Calculations on vanadium at the silicon position in β-silicon nitride (net spin 2 μB at charge -1 and 3 μB at charge -2) with DD-r²SCAN yield a ΔQ (-1/-2) of 1.17 amu^½ Å and a maximum ionic displacement between the -1 and -2 charge states of 0.12 Å.